First-principles data

LuFeB4 (space group Pbam, orthorhombic)
functional: r2SCAN meta-GGA
states at the Fermi level: 0.19 per eV per atom